{"compound": "HCl/Y2O3(111) (bixbyite phase, coverage 9.3 nm⁻², clean starting surface)", "system": "reaction HCl(g) → HCl(surface, split or whole), simulation cell with a 1.94 nm² cross-section parallel to the surface", "method": "RPBE//r²SCAN+rVV10", "remark": "not checked against measurements; a rebuilt layer, which a real surface needn't reach", "mean reaction energy (from 6.2 per nm² up to this coverage) [eV]": -0.27}
{"compound": "diamond(100)-(2×1), with one H on each dimer atom, after adsorbing 7.9 O per nm²", "system": "reaction 1/2 O2(g) → O(surface), simulation cell with a 1.01 nm² cross-section parallel to the surface", "method": "RPBE//r²SCAN+rVV10", "remark": "r2SCAN+rVV10 missed its lab check on metals", "mean reaction energy (from zero up to this coverage) [eV]": -1.41, "mean reaction energy (from 2.0 per nm² up to this coverage) [eV]": -1.47}
{"compound": "H-saturated 4H-SiC(000-1) (one H on each topmost C) after 12.2 H/nm² of adsorption", "system": "reaction H(g) → H(surface), simulation cell with a 0.98 nm² cross-section parallel to the surface", "method": "HSE06//r²SCAN+rVV10", "remark": "r2SCAN+rVV10 missed its lab check on metals; a rebuilt layer, which a real surface needn't reach; on the hexagonally stacked one of this polytype's two terraces", "mean reaction energy (from zero up to this coverage) [eV]": -2.17}
{"compound": "Si(100)-(2×1), with one H on each dimer atom, after adsorbing 3.4 HF per nm²", "system": "reaction HF(g) → HF(surface, split or whole), 1.18 nm² cell", "method": "RPBE//r²SCAN+rVV10", "remark": "r2SCAN+rVV10 missed its lab check on metals; a rebuilt layer, which a real surface needn't reach", "mean reaction energy (from 2.5 per nm² up to this coverage) [eV]": -0.74}
{"compound": "rearranged form of hydroxylated tetragonal SrTiO3(001), SrO-ended, with OH that bridge two Sr and lattice OH, after replacing 1.7 OH per nm² by Cl", "system": "reaction OH(surface) + 1/2 Cl2(g) → Cl(surface) + 1/2 O2(g) + 1/2 H2(g), 1.21 nm² cell", "method": "RPBE//r²SCAN+rVV10", "remark": "not checked against measurements", "mean reaction energy (from zero up to this coverage) [eV]": 0.44}
{"compound": "initially bare α-MoO3(010), after adsorbing 10.8 HBr per nm²", "system": "reaction HBr(g) → HBr(surface, split or whole), 1.29 nm² cell", "method": "r²SCAN+rVV10", "remark": "not checked against measurements; a rebuilt layer, which a real surface needn't reach; the slab may be too thin", "mean reaction energy (from zero up to this coverage) [eV]": -0.47, "mean reaction energy (from 7.0 per nm² up to this coverage) [eV]": -0.36}
{"compound": "germanium (100) surface, initially bare with p(2×2) buckled dimers, with 0.8 × 10¹⁴ S atoms/cm² adsorbed", "system": "reaction S(g) → S(surface), simulation cell with a 1.28 nm² cross-section parallel to the surface", "method": "RPBE//r²SCAN+rVV10", "remark": "r2SCAN+rVV10 missed its lab check on metals", "mean reaction energy (from zero up to this coverage) [eV]": -3.43}
{"compound": "originally adsorbate-free β-Si3N4(10-10) with 4.5 × 10¹⁴ N atoms/cm² each replaced by 3 Br", "system": "reaction N(surface) + 3 HBr(g) → 3 Br(surface) + NH3(g), simulation cell with a 1.32 nm² cross-section parallel to the surface", "method": "HSE06//r²SCAN+rVV10", "remark": "not checked against measurements; a rebuilt layer, which a real surface needn't reach", "mean reaction energy (from zero up to this coverage) [eV]": -3.45, "mean reaction energy (from 3.0 per nm² up to this coverage) [eV]": -3.01}
{"compound": "O-adsorbed Ta(110) (θ = 1.1 O/nm², initially adsorbate-free surface)", "system": "reaction H2O(g) → O(surface) + H2(g), simulation cell with a 0.92 nm² cross-section parallel to the surface", "method": "RPBE//r²SCAN+rVV10", "remark": "r2SCAN+rVV10 missed its lab check", "mean reaction energy (from zero up to this coverage) [eV]": -2.20}
{"compound": "initially bare Mo(100), after adsorbing 5.1 Br per nm²", "system": "reaction Br(g) → Br(surface), 0.79 nm² cell", "method": "r²SCAN+rVV10", "remark": "this method missed its lab check; r2SCAN+rVV10's magnetism here may be an artefact", "mean reaction energy (from zero up to this coverage) [eV]": -4.41}
{"compound": "initially bare Si-Co-Si-trilayer-terminated CoSi2(111) after adsorption of 0.9 I per nm²", "system": "reaction HI(g) → I(surface) + 1/2 H2(g), simulation cell with a 1.10 nm² cross-section parallel to the surface", "method": "rev-vdW-DF2//r²SCAN+rVV10", "remark": "not checked against measurements", "mean reaction energy (from zero up to this coverage) [eV]": -1.44}
{"compound": "initially bare monoclinic HfO2(-111), after adsorbing 6.9 HCl per nm²", "system": "reaction HCl(g) → HCl(surface, split or whole), 1.31 nm² cell", "method": "r²SCAN+rVV10", "remark": "not checked against measurements; a rebuilt layer, which a real surface needn't reach", "mean reaction energy (from 5.3 per nm² up to this coverage) [eV]": -0.77}